Calculated properties

rhombohedral RbHoSe2(11-20) covered by cubic CaO(100) / r2SCAN+rVV10 with HSE06 band edges (remark: 4f levels left out) / VBM of CaO relative to RbHoSe2 -1.65 eV / CBM of CaO relative to RbHoSe2 1.09 eV
cubic ZnSe(110) covered by cubic AlAs(110) / r2SCAN+rVV10 with HSE06 band edges / VBM of AlAs relative to ZnSe 0.566 eV / CBM of AlAs relative to ZnSe 0.205 eV [lab value: the interface of AlAs with ZnSe: valence band offset 0.2 eV (in size, (001) face, Se-rich interface)]
zinc-blende AlSb(110) covered by half-Heusler ZrCoBi(110) / r2SCAN+rVV10 with HSE06 band edges / VBM of ZrCoBi relative to AlSb 0.381 eV / CBM of ZrCoBi relative to AlSb 0.122 eV
tetragonal SnO2(100) covered by monoclinic ZnWO4(010), coincidence cell 2 / r2SCAN+rVV10 with HSE06 band edges / VBM of ZnWO4 relative to SnO2 -0.0681 eV / CBM of ZnWO4 relative to SnO2 1.43 eV
tetragonal KN3(001) covered by orthorhombic PbZrO3(001) / r2SCAN+rVV10 with HSE06 band edges / VBM of PbZrO3 relative to KN3 1.31 eV / CBM of PbZrO3 relative to KN3 -0.679 eV
tetragonal CuBSe2(110) covered by rhombohedral ZnCO3(10-14) / r2SCAN+rVV10 with HSE06 band edges / VBM of ZnCO3 relative to CuBSe2 -3.16 eV / CBM of ZnCO3 relative to CuBSe2 0.331 eV
F-43m ZnS(110) on Immm LiC(101) / r2SCAN+rVV10 with HSE06 band edges / VBM of ZnS relative to LiC 1.42 eV / CBM of ZnS relative to LiC 0.183 eV
rhombohedral AlF3(01-12) covered by hexagonal GaN(10-10) / r2SCAN+rVV10 with HSE06 band edges / VBM of GaN relative to AlF3 5.26 eV / CBM of GaN relative to AlF3 -2.29 eV
cubic Xe(100) covered by hexagonal K3Sb(0001) / r2SCAN+rVV10 with HSE06 band edges / VBM of K3Sb relative to Xe 5.54 eV / CBM of K3Sb relative to Xe -0.560 eV
orthorhombic Zn2SnO4(100) [spinel (110)] covered by cubic BaF2(110) / r2SCAN+rVV10 with HSE06 band edges / VBM of BaF2 relative to Zn2SnO4 -3.21 eV / CBM of BaF2 relative to Zn2SnO4 2.81 eV
cubic BaSnO3(100) covered by cubic NaF(100) / r2SCAN+rVV10 with HSE06 band edges / VBM of NaF relative to BaSnO3 -2.62 eV / CBM of NaF relative to BaSnO3 3.63 eV
P42/mnm TiO2(100) on Pm-3m SrZrO3(100) / r2SCAN+rVV10 with HSE06 band edges / VBM of TiO2 relative to SrZrO3 0.200 eV / CBM of TiO2 relative to SrZrO3 -1.27 eV
P63/mmc Na3As(0001) on F-43m TiCoSb(100) / r2SCAN+rVV10 with HSE06 band edges / VBM of Na3As relative to TiCoSb 0.0570 eV / CBM of Na3As relative to TiCoSb -0.627 eV
cubic Ca3BiN(100) covered by cubic Xe(100) / r2SCAN+rVV10 with HSE06 band edges / VBM of Xe relative to Ca3BiN -6.24 eV / CBM of Xe relative to Ca3BiN 0.0211 eV
P42/mnm TiO2(101) on P21 Te2O5(001) / r2SCAN+rVV10 with HSE06 band edges / VBM of TiO2 relative to Te2O5 0.301 eV / CBM of TiO2 relative to Te2O5 0.341 eV
orthorhombic Ta3N5(001) covered by cubic CdF2(110) / r2SCAN+rVV10 with HSE06 band edges / VBM of CdF2 relative to Ta3N5 -2.64 eV / CBM of CdF2 relative to Ta3N5 0.347 eV